DFT results

the reactant complex of the gas-phase reaction Ru(cyclo[CHCHCHCHN])(EtCp) + Si(OH)(NH2)3 → Ru(OSi(NH2)3)(EtCp) + cyclo[CHCHCHCHNH], singlet; second reactant: a molecular model of a silanol on nitride; surface modeled: silicon nitride by ωB97M-V//ωB97X-D3(BJ) (remark: not checked against measurements) → relative enthalpy at 298 K (vs. separated reactants) -43.9 kJ mol⁻¹
amorphous HfO2 surface with an OH density of 6.7 nm⁻², reaction O-H* + HfCp(NMe2)3 → O-Hf(C5H5)(NMe2)2* + HNMe2 (HfCp(NMe2)3 = (cyclopentadienyl)tris(dimethylamido)hafnium) at a full inhibitor layer of butyltrihydroxysilane (bound by Si(nBu)(OH)3 + OH* → SiC4H11O3* + H2O; 4.2 per nm²), A = 1.19 nm², P = 10 Pa by transition-state theory on ωB97M-V//r²SCAN+rVV10 (remark: not checked against measurements; from a constrained structure, not a true saddle; one patch of a glass that a learned potential made; the final products' energy is unknown; the reference layer relaxed to a lower form; with estimated vibrations) → base-10 logarithm of the per-site net rate in s⁻¹ at 150 °C, assuming no competing reactions -84.2, base-10 logarithm of the per-site net rate in s⁻¹ at 250 °C, assuming no competing reactions -69.4, base-10 logarithm of the per-site net rate in s⁻¹ at 350 °C, assuming no competing reactions -59.4